beta-indium monoselenide, Mo incorporated on the In sublattice (MoIn), 1 in 16 | r2SCAN+rVV10 | net spin moment of the cell: 3 μB | largest spin moment on one atom: 2.076 μB
tetragonal Fr2MgH4 (I4/mmm), neutral missing H atom (VH) (6-fold site), 35-atom cell | TASK | net spin moment of the cell: 0.999 μB | largest spin moment on one atom: 0.024 μB
delafossite LaCuO2 (R-3m), Mo incorporated on the Cu sublattice (MoCu), 1 in 8 | GGA-PBEsol | net spin moment of the cell: 5 μB
monoclinic In2Ga3Al2N7 (Cm), C incorporated on the N sublattice (CN) (next to 3 Al and 1 Ga), 1 in 21 | r²SCAN | net spin moment of the cell: 1 μB | largest spin moment on one atom: 0.446 μB
ramsdellite-type titania, Ge incorporated on the O sublattice (GeO) (site 2 of 2), 1 in 16 | r²SCAN | net spin moment of the cell: 2 μB | largest spin moment on one atom: 0.334 μB
rhombohedral HfNbV2C4 (R3m), Mn incorporated on the vanadium sublattice (Mn_V) (site 1 of 4), 25% Mn | MGGAC (remark: doubtful) | net spin moment of the cell: 2.079 μB
monoclinic Sr2GeS4 (P21/m), Lu incorporated on the Sr sublattice (LuSr) (site 2 of 2), 1 in 8 | SCAN0 | net spin moment of the cell: 1 μB | largest spin moment on one atom: 0.201 μB
cubic Rb2CdNiF6 (Fm-3m), In incorporated on the Ni sublattice (InNi), 1 in 4 | TM (remark: not the ground state; doubtful: the moment doesn't fit the electron count, so bands are partly filled on this k-mesh) | net spin moment of the cell: 5.519 μB | largest spin moment on one atom: 1.635 μB
Li4NbFe3O12 (P2), Co substituting for Fe (site 2 of 3), 1 in 6 | r2SCAN+rVV10 (remark: not the ground state) | net spin moment of the cell: 17 μB | largest spin moment on one atom: 2.377 μB
tetragonal Ga3PAsSb (P-4m2), Sn incorporated on the As sublattice (SnAs), 1 in 4 | HSE (remark: doubtful) | net spin moment of the cell: 0.250 μB | largest spin moment on one atom: 0.059 μB
RbHgBiBr6 (P312), neutral F interstitial, 27-atom cell | SCAN+rVV10 | net spin moment of the cell: 1 μB | largest spin moment on one atom: 0.278 μB
trigonal In3GaP3As (P3m1), neutral missing As atom (VAs), 32-atom cell | WC (remark: doubtful) | net spin moment of the cell: 0.333 μB | largest spin moment on one atom: 0.067 μB
tetragonal NaGaTe2 (I-42d), Ge incorporated on the Ga sublattice (GeGa), 1 in 8 | PBEsol+D3(BJ) (remark: doubtful: the moment doesn't fit the electron count, so bands are partly filled on this k-mesh) | net spin moment of the cell: 0.742 μB | largest spin moment on one atom: 0.120 μB
cubic ZrCo4Au (F-43m), neutral missing Au atom (VAu), 24-atom cell | HSE12 (remark: doubtful) | net spin moment of the cell: 26.91 μB
cubic antiperovskite Ca3GeO (Pm-3m), C substituting for O, 25% C | PBEsol+SOC (remark: doubtful: the moment doesn't fit the electron count, so bands are partly filled on this k-mesh) | net spin moment of the cell: 0.862 μB | largest spin moment on one atom: 0.208 μB | largest orbital moment on one atom, in size: 0.003 μB
tetragonal HoBi2O4Cl (P4/mmm), Hf incorporated on the Ho sublattice (HfHo), 1 in 4 | GGA-PBEsol (remark: doubtful) | net spin moment of the cell: 11.29 μB | largest spin moment on one atom: 3.732 μB
tetragonal BaYF5 (P4/mmm), neutral missing Ba atom (VBa), 28-atom cell | SOGGA | net spin moment of the cell: 2 μB | largest spin moment on one atom: 0.262 μB
SrCaPt (F-43m), neutral Pt vacancy, 48-atom cell | DFT-LDA (remark: doubtful: a missing or small moment may come from starting with too little spin, or none) | net spin moment of the cell: 0.000 μB | largest spin moment on one atom: 0.000 μB
monoclinic Al3B5N5P3 (Cm), neutral B self-interstitial (B_i), 32-atom cell | r2SCAN+D3(BJ) (remark: doubtful) | net spin moment of the cell: 0.949 μB
rhombohedral Te4O9 (R-3), Br incorporated on the Te sublattice (BrTe) (6-fold site), 1 in 8 | r2SCAN+rVV10 | net spin moment of the cell: 0.999 μB | largest spin moment on one atom: 0.159 μB
orthorhombic zinc metavanadate (Amm2), neutral missing O atom (Va_O) (2-fold site), 36-atom cell | optPBE-vdW | net spin moment of the cell: 1.993 μB | largest spin moment on one atom: 0.891 μB
trigonal Ac2NOCl (P3m1), neutral missing Ac atom (VAc) (next to 1 N and 3 O), 30-atom cell | GAM (remark: doubtful: the moment doesn't fit the electron count, so bands are partly filled on this k-mesh) | net spin moment of the cell: 2.75 μB | largest spin moment on one atom: 0.558 μB
cubic aluminium niobate (F-43m), P incorporated on the O sublattice (PO), 1 in 16 | r²SCAN | net spin moment of the cell: 1 μB
monoclinic ZnSi3O7 (Cc), B incorporated on the Si sublattice (BSi) (site 2 of 3), 1 in 12 | r2SCAN+D3(BJ) | net spin moment of the cell: 1 μB | largest spin moment on one atom: 0.125 μB